DFT results

With PET-MAD-S 1.6 (machine-learned potential), we obtain for SnRaF6 (R-3) a K0 of 43 GPa. Calculations on VTi3Zr2O2 (Imm2) (-2.4% [010] uniaxial strain) with PBEsol+U yield a density of states N(E) averaged over approximately EF ± 0.2 eV of 0.613 states/eV per atom.